1. AsSbSeTe2 (R3m), sheet, 2 layers: PBE+D3(BJ) calculated energy gap 0.5 eV